Calculated properties

## glassy As33Se67
r²SCAN results
remark: a learned potential made the glass
static relative permittivity εr: 10.0

## amorphous Si28Sr26Al23Zr23 oxide
r2SCAN with HSE06's shift results
remark: a learned potential made the glass
theoretical E_Tauc: 5.62 eV
n at 633 nm: 1.747

## glassy Zr0.48Ta0.42Hf0.1O2.21
r2SCAN with HSE06's shift results
remark: a learned potential made the glass
theoretical E_Tauc: 4.79 eV
n at 633 nm: 2.176

## glassy As13Ge22Te65
r²SCAN results
remark: a learned potential made the glass
static relative permittivity εr: 24.0

## glassy Si0.4N0.31C0.29 (ρ = 2.470 g/cm³)
r2SCAN+rVV10 results
remark: a learned potential made the glass
Young's modulus: 188 GPa
⟨CN⟩: 3.39
average distance between bonded atoms: 1.785 Å
per-atom formation energy: -0.261 eV per atom
hydrostatic pressure: -6.3 GPa

## glassy Ta0.52Zn0.19Ti0.17Ge0.12O2.07
r2SCAN with HSE06's shift results
remark: a learned potential made the glass
theoretical E_Tauc: 4.50 eV
n at 633 nm: 2.086

## glassy Si–C–N–H (10 at.% Si, 58 at.% C, 12 at.% N and 20 at.% H, ρ = 2.322 g/cm³)
r2SCAN+rVV10 results
remark: a learned potential made the glass
Young's modulus: 198 GPa
⟨CN⟩: 3.27
average distance between bonded atoms: 1.555 Å
per-atom formation energy: 0.0922 eV per atom
hydrostatic pressure: 4.2 GPa

## amorphous Zr65Hf35 oxynitride with 30% N
r²SCAN results
remark: a learned potential made the glass
static relative permittivity εr: 28.6

## glassy Hf0.43Ti0.37Zr0.2O2
r2SCAN with HSE06's shift results
remark: a learned potential made the glass
theoretical E_Tauc: 4.29 eV
n at 633 nm: 2.237

## glassy La0.61Al0.39OxNy (N/(N+O) = 0.49)
r2SCAN+rVV10 results
remark: a learned potential made the glass
density (d): 5.362 g cm⁻³
Young's modulus: 91.7 GPa
mean number of nearest neighbours around a cation: 5.21
average distance between bonded atoms: 2.309 Å
per-atom formation energy: -2.45 eV per atom

## glassy Ge34S33Te33
r²SCAN results
remark: a learned potential made the glass
static relative permittivity εr: 12.8

## glassy In0.73Si0.12Ge0.1Hf0.05O1.635
r2SCAN with HSE06's shift results
remark: a learned potential made the glass
n at 633 nm: 1.995

## glassy Zn0.57Sn0.25Si0.18O1.43
r2SCAN with HSE06's shift results
remark: a learned potential made the glass
n at 633 nm: 1.915

## amorphous Zr51Hf49 oxynitride with 27% N
r2SCAN with HSE06's shift results
remark: a learned potential made the glass
theoretical E_Tauc: 3.60 eV
n at 633 nm: 2.383

## glassy In0.74Mg0.26O1.37
r²SCAN results
remark: a learned potential made the glass
static relative permittivity εr: 14.3

## amorphous In95Ge5 oxide
r2SCAN+rVV10 results
remark: a learned potential made the glass
density (d): 6.784 g cm⁻³
Young's modulus: 108 GPa
mean number of nearest neighbours around a cation: 5.57
average distance between bonded atoms: 2.146 Å
per-atom formation energy: -1.77 eV per atom

## glassy Hf0.63Zr0.25La0.12O1.94
r2SCAN+rVV10 results
remark: a learned potential made the glass
density (d): 7.908 g cm⁻³
Young's modulus: 136 GPa
mean number of nearest neighbours around a cation: 6.43
average distance between bonded atoms: 2.163 Å
per-atom formation energy: -3.72 eV per atom

## amorphous Ta59La41 oxide
r2SCAN+rVV10 results
remark: a learned potential made the glass
density (d): 7.337 g cm⁻³
Young's modulus: 87.7 GPa
mean number of nearest neighbours around a cation: 6.47
average distance between bonded atoms: 2.224 Å
per-atom formation energy: -3.38 eV per atom

## amorphous Si61C39 at 2.537 g/cm³
r2SCAN+rVV10 results
remark: a learned potential made the glass
Young's modulus: 192 GPa
average distance between bonded atoms: 2.024 Å
per-atom formation energy: 0.235 eV per atom
hydrostatic pressure: -6.9 GPa

## amorphous C45Si39B16 at 2.474 g/cm³
r2SCAN with HSE06's shift results
remark: a learned potential made the glass; this method failed a lab check: refractive index
n at 633 nm: 3.013

## glassy Se0.75Ga0.25
r2SCAN+rVV10 results
remark: a learned potential made the glass
density (d): 4.485 g cm⁻³
Young's modulus: 21.3 GPa
⟨CN⟩: 2.73
average distance between bonded atoms: 2.413 Å
per-atom formation energy: -0.329 eV per atom

## melt-quenched amorphous In2O3–Ga2O3–SiO2 (64.5 mol% In2O3, 17.3 mol% Ga2O3, 18.2 mol% SiO2)
r2SCAN with HSE06's shift results
remark: a learned potential made the glass
n at 633 nm: 2.018

## glassy Si0.7Al0.3OxNy (N/(N+O) = 0.19)
r2SCAN+rVV10 results
remark: a learned potential made the glass
density (d): 2.638 g cm⁻³
Young's modulus: 120 GPa
mean number of nearest neighbours around a cation: 4.05
average distance between bonded atoms: 1.700 Å
per-atom formation energy: -2.60 eV per atom

## glassy Ta0.65Al0.2Hf0.15O2.225
r2SCAN+rVV10 results
remark: a learned potential made the glass
density (d): 7.001 g cm⁻³
Young's modulus: 96.2 GPa
mean number of nearest neighbours around a cation: 5.40
average distance between bonded atoms: 1.953 Å
per-atom formation energy: -3.14 eV per atom

## glassy Y0.83Sc0.17O1.5
r2SCAN+rVV10 results
remark: a learned potential made the glass
density (d): 4.923 g cm⁻³
Young's modulus: 114 GPa
mean number of nearest neighbours around a cation: 6.07
average distance between bonded atoms: 2.256 Å
per-atom formation energy: -3.80 eV per atom

## glassy Al0.59Zr0.26Hf0.1Y0.05OxNy (N/(N+O) = 0.22)
r²SCAN results
remark: a learned potential made the glass
static relative permittivity εr: 15.6

## glassy Ga12Ge25Se63
r2SCAN+rVV10 results
remark: a learned potential made the glass
density (d): 4.438 g cm⁻³
Young's modulus: 23.0 GPa
⟨CN⟩: 2.83
average distance between bonded atoms: 2.398 Å
per-atom formation energy: -0.316 eV per atom

## glassy Hf0.42Mg0.39La0.19O1.515
r2SCAN with HSE06's shift results
remark: a learned potential made the glass
theoretical E_Tauc: 5.54 eV
n at 633 nm: 1.962

## amorphous Hf69Sc31 oxide
r2SCAN with HSE06's shift results
remark: a learned potential made the glass
theoretical E_Tauc: 5.50 eV
n at 633 nm: 2.089

## glassy Zn0.46In0.26Hf0.15Ga0.13O1.345
r2SCAN with HSE06's shift results
remark: a learned potential made the glass
n at 633 nm: 2.050

## amorphous Zr51Ba28Ti21 oxide
r2SCAN+rVV10 results
remark: a learned potential made the glass
density (d): 5.065 g cm⁻³
Young's modulus: 90.3 GPa
mean number of nearest neighbours around a cation: 6.43
average distance between bonded atoms: 2.313 Å
per-atom formation energy: -3.52 eV per atom

## glassy Ge50Si13Te37
r2SCAN with HSE06's shift results
remark: a learned potential made the glass; this method failed a lab check: Tauc gap, between like materials
theoretical E_Tauc: 0.489 eV